First-principles data

Task: estimate the r2SCAN result for nitrogen as an impurity at the asymmetrical 52.2° (3 4̄ 0)//(2 1̄1 10) boundary (Σ = 75) in b.c.c. molybdenum (minimum-energy arrangement found, solute density 5.37 atoms nm⁻²) (remark: not checked against measurements).
Answer: average E_seg per solute atom with respect to the preferred site in bulk Mo, negative if bound -1.91 eV